crystal  symmetry  system  functional  atomic volume [Å³/atom]
Nb₃CN₂  C2/m, monoclinic  biaxial ε_∥ = -0.75%, (001) plane  PET-OMAD-S (machine-learned potential)  10.6